Calculated properties

Calculations on BaKSb (F-43m) with r2SCAN yield a formation energy of -1.0 eV/atom.
Calculations on Sc incorporated on the W sublattice (Sc_W) in triclinic WCuO4 (1/4 substitution) with r2SCAN (remark: not the ground state) yield a largest spin moment on one atom of 0.999 μB.
With HSE06, we obtain for Mg substituting for In (8-fold site) in La3Zn8In3 (C2/m) (1 in 6) (remark: doubtful: it includes the strain energy of another functional's geometry) a substitution energy of 0.3 eV.
With HSE06, we obtain for the (100) surface of Zr2Ag3 (P4/nmm) (5.2 Å film) a work function of 3.7 eV.
With r2SCAN+D4, we obtain for a freestanding sheet of CuTeSeCl (P2_1/c) (2-layer) a calculated smallest direct gap of 1.097 eV.
Calculations on ordered LaPdAl0.5Ga1.5Ge (C2) with SevenNet-0 (machine-learned potential) yield a volume of 20 Å³/atom.
Calculations on a neutral U vacancy in Li3UO4 (I4/mmm) (40-atom cell) with PBEsol (remark: doubtful) yield a largest spin moment on one atom of 0.346 μB.
With r2SCAN, we obtain for the (11-20) surface of InCdPSe (R3m) (6.3 Å thick film) an ionization potential of 5.7 eV.